First-principles data

* Ti2S2SeTe (P3m1, trigonal): r2SCAN+D3(BJ) D_calc 4.700 g/cm3, mean nearest-neighbour distance 2.515 angstrom, lattice parameter along the a axis 3.508 angstrom, c 12.14 angstrom, Ti-site bond length averaged over the 6 nearest neighbours 2.538 angstrom